cyclo[CH2CH2CHCHCH2CHCHCH] adsorbed on Rh(211) by rev-vdW-DF2 (remark: this method missed its lab check) -> E$_{f}$ (vs. CH$_{4}$(g), H$_{2}$(g)) 5.61 eV
intact N$_{2}$ molecule in the interstitial space of amorphous In–Ga–Zn oxide (In/Ga/Zn = 1/3/2), next to a void, where at charge 0 it settles as molecular N$_{2}$, both N atoms lacking metal bonds, Fermi level at the bottom of the conduction band, N$_{2}$ gas as the reference state by HISS (remark: a learned potential made the glass; not checked against measurements; without dispersion; one site in one model) -> formation energy at charge 0 1.08 eV
adsorbed Al(CH$_{3}$)$_{2}$Cl$_{2}$ on Al-terminated Al$_{3}$Ti(110) by RPBE//rev-vdW-DF2 (remark: the same calculation in rev-vdW-DF2 missed its lab check) -> formation energy taking Al(s), CH$_{4}$(g), HCl(g) and H$_{2}$(g) as the reference states -1.44 eV
CH$_{3}$N(C)CH$_{2}$CCH$_{2}$_ads on nickel (111) by rev-vdW-DF2 (remark: this method missed its lab check) -> reaction energy to form it from the gases CH$_{4}$, NH$_{3}$ and H$_{2}$ 4.99 eV